DFT results

r²SCAN gives SrCo2In5 [Immm] (remark: With all its spins parallel, the crystal lies 95 meV per spin above this order in r2SCAN, which is far more than in the model. So its spins don't follow the model, and none of these values can be relied on) a paramagnetic Curie–Weiss temperature of 91 K.